Computed values

o-MAX TiMo$_{2}$AlC$_{2}$ / PBEsol / heat of formation: -0.5 eV/atom
Rb2AgBiCl6 (space group I4/m) / LDA (remark: doubtful: it includes the strain energy of another functional's geometry) / heat of formation: -1.5 eV/atom